First-principles data

With HSE06 with spin-orbit coupling, we obtain for Pb3CdTe4 (Pm-3m, #221) a HSE06 band gap reduction due to spin-orbit coupling of 0.00 eV.
With PBE0, we obtain for K2SnF6 (P-31c) a mean atomic volume of 19 Å3/atom.
Calculations on KY3Zn4Te2 (R-3m, #166) with r²SCAN yield a ρ_calc of 5.22 g/cm3, an energy relative to the most stable decomposition products of 35 meV per atom, a cohesive energy (E_coh) of 3.27 eV per atom and a Fermi-level density of states of 0.36 per eV per atom.
In the lab, ZrBr4 (Pa-3) shows a density of 3.98 g/cm³ and a cohesive energy of 3.75 eV per atom (heats of formation). Calculations on ZrBr4 (I-42m, #121) with r²SCAN+rVV10 yield a ρ_calc of 3.74 g/cm3 and a cohesive energy (E_coh) of 3.87 eV per atom.